Computed values

Compound	System	Functional	Remark	Harmonic wavenumber of the lowest mode in the band [cm-1]	Position of the band's highest-lying mode in the harmonic approximation [cm-1]
a-SiO₂ terminated by OH at an areal density of 4.1 nm⁻²	band of the rock of CH2 bonded to C and N (mixed with the rock of CH3 bonded to C; the lower in wavenumber of 2 such; 3 modes per cell) at the reacting site after the step O-H* + Hf(NEtMe)4 → O-Hf(NEtMe)3* + HNEtMe, 1.5 nm² supercell	r2SCAN+rVV10	such values missed their lab check in r2SCAN+rVV10; one small patch, and a learned potential made the glass; the product may have lower forms	795	812
Si(110) with adsorbed H covering the rest of the surface	band of the bend of SiH bonded to Ge and two Si (2 modes per cell) at the reacting site before the step Cl* + H* → HCl(g) (at two bonded surface atoms (Si-Cl and Ge-H)), 1.3 nm² supercell	r2SCAN+rVV10	-	627	631